First-principles data

CoV₁₀ (space group C2/m, #12), (001) facet, 11.1 Å thick film by r2SCAN meta-GGA -> mean nearest-neighbor separation 2.414 angstrom, film thickness measured between the outermost atomic centers 9.911 angstrom, shortest interatomic contact 2.249 angstrom
V₃B₂ (space group P4/mbm, #127), Sn at the vanadium position (12-fold site), site fraction 1/18 by DFT (PBEsol) -> substitution energy 2.46 eV
HfTa3C2As2 (space group P3m1), Sn substituting for As (next to 3 Hf and 3 Ta), 1 in 8 by r2SCAN+SOC (remark: doubtful: it includes the strain energy of another functional's geometry) -> substitution energy 2.09 eV
Ag₂SrSbAs (space group P4/nmm, #129), (100) facet, 6.9 Å thick film by r2SCAN+SOC -> electron work function 4.27 eV
CuAu₃ (space group I4/mmm, #139) by LDA (VWN) (remark: doubtful) -> density of states N(E) averaged over approximately EF ± 0.2 eV 0.259 states/eV per atom
Mn5Fe, (010) film, about 11 Å thick, with Cr for the outermost Mn by PBEsol+DMFT -> maximum dynamically screened moment of a d shell in the paramagnetic state 1.109 μB, largest instantaneous d-electron local moment 2.471 μB, quasiparticle mass enhancement 1/Z 1.852
GaBaSbF (space group P4/nmm, #129), neutral N interstitial defect, 32-atom host supercell by rev-vdW-DF2 (remark: doubtful) -> density of states N(E) averaged over approximately EF ± 0.4 eV 0.167 states/eV per atom
Ga₄N₃As (space group Cm, #8), Pb at the Ga position (next to 3 N), site fraction 1/16 by DFT-LDA (remark: doubtful: it includes the strain energy of another functional's geometry) -> substitution energy 3.35 eV
RhCs₄O₄ (space group I4/m, #87), (100) facet, 17.2 Å thick film by DFT (PBEsol) (remark: not the ground state) -> IP 1.76 eV
Cu2GeTe3 (space group Imm2) by r2SCAN meta-GGA -> density of states N(E) averaged over approximately EF ± 0.2 eV 0.156 states/eV per atom
Ir3B2 (space group Fdd2), neutral N interstitial, 30-atom cell by HSE06 hybrid DFT -> density of states N(E) averaged over approximately EF ± 0.4 eV 0.308 states/eV per atom
AlIn₂ (space group C2/c, #15), (001) facet, 13.3 Å thick film by MGGAC -> electron work function 4.09 eV